DFT results

r2SCAN run on K8LiAlP4 [C2/m], Ge substituting for P (8-fold site), 25% Ge finished: net spin moment of the cell = 1.027 μB, largest spin moment on one atom = 0.340 μB
r2SCAN run on LaAc3 [Pm-3m] finished: bulk modulus = 22 GPa
LDA run on anti-CdI2-type Ti2O [P-3m1], (11-20) face, slab thickness = 6.0 Å finished: work function = 3.41 eV
r2SCAN+D3(BJ) run on WSSe [Cm], atomically thin sheet, 2-layer finished: cleavage energy = 0.47 J/m2
PBEsol run on Heusler VFe2Al, (110) face, slab thickness = 8.0 Å (remark: doubtful) finished: work function = 4.80 eV
SevenNet-l3i5 (machine-learned potential) run on In2Ga4PSb5 [Pm] finished: transverse speed of sound in a polycrystal = 1.868 km/s, elastic Debye temperature = 199.3 K
r2SCAN run on Ta2VN3 [P-6], Hf substituting for Ta (6-fold site), 8.33% Hf finished: density of states within about 0.4 eV of the Fermi level = 0.174 states/eV per atom
PBE+D3(BJ) run on Janus SnSSe [P3m1] finished: formation energy = -0.44 eV/atom
LAK run on zinc-blende AlP [F-43m], Hg substituting for Al, 1 in 16 (remark: doubtful: it includes the strain energy of another functional's geometry) finished: substitution energy = 3.52 eV
SCAN run on Ga4Al2P3Sb3 [Cm] (remark: doubtful: it includes the strain energy of another functional's geometry) finished: formation energy = -0.30 eV/atom
HSE06 run on Sn4S5Te2Se [Cm] finished: calculated band gap = 0.00 eV
r2SCAN run on ScCoSi [Pnma], (010) face, slab thickness = 5.9 Å finished: density of states within about 0.2 eV of the Fermi level = 0.580 states/eV per atom
PBEsol run on In4Ga2PAs5 [P3m1], silicon-on-arsenic substitution (Si(As)) (site 2 of 5), substitution level 1/15 finished: lattice constant a = 4.170 Å, lattice constant c = 20.56 Å, mean distance from the doped site to its 4 nearest neighbours = 2.541 Å, change in volume per atom = -0.330 %
PET-MAD-S 1.6 (machine-learned potential) run on ZrTa3C4 [Pm-3m], neutral carbon vacancy (V(C)) (next to 6 Ta), 32-atom simulation cell, with respect to the elemental phases finished: formation energy = 0.82 eV
PBEsol run on ordered Ga0.5Al0.5N [P3m1], (11-20) face, slab thickness = 9.4 Å finished: electron affinity = 3.55 eV
LDA run on H-LaBO3 [P21/m], (010) face, slab thickness = 10.3 Å finished: ionization energy = 6.71 eV
PBE+D3(BJ) run on Nb2O5 [P21/m] finished: lattice constant a = 6.691 Å, lattice constant b = 3.808 Å, lattice constant c = 7.091 Å, density = 4.885 g/cm³, mean distance to the nearest neighbour = 1.843 Å, β of the conventional cell = 90.15 °; vs measured: Nb2O5 (phase not stated): density = 4.47 g/cm³ (theoretical (fully dense))
PBEsol run on body-centered cubic W, (111) face, slab thickness = 22.8 Å finished: mean distance to the nearest neighbour = 2.664 Å, distance between the film's outermost nuclei = 21.30 Å, shortest distance between two atoms = 2.481 Å
PBEsol run on rutile (TiO2), nitrogen-on-oxygen substitution (N(O)), substitution level 1/16 finished: lattice constant a = 4.603 Å, lattice constant c = 2.952 Å, mean distance from the doped site to its 3 nearest neighbours = 1.987 Å, change in volume per atom = 0.673 %
PBEsol run on ordered Ga0.75Al0.25As [I222], neutral aluminum vacancy (V(Al)), (100)-oriented, in-plane biaxial strain of +0.5%, supercell size 32 atoms finished: mean outward shift of the defect site's first shell of neighbours = -0.243 Å, largest shift of a host atom = 0.249 Å
r2SCAN run on Ag2CuAl2, (001)-oriented film, film thickness ca. 9 Å, Miller indices {110} referred to the underlying tetragonal lattice finished: density of states within about 0.2 eV of the Fermi level = 0.286 states/eV per atom
PBE+D4 run on BiSeCl [Pnma], (001) face, slab thickness = 7.5 Å finished: calculated smallest direct gap = 1.921 eV
r2SCAN run on WTaSe2Te2 [P3m1], antimony-on-selenium substitution (Sb(Se)) (next to 3 W), substitution level 1/8 (remark: doubtful) finished: density of states within about 0.4 eV of the Fermi level = 0.464 states/eV per atom
HSE03 run on ZrSn2SeS5, atomically thin sheet (remark: doubtful: it includes the strain energy of another functional's geometry) finished: energy of mixing from ZrSn2S6 and ZrSn2Se6 as such sheets = -5.004 meV/atom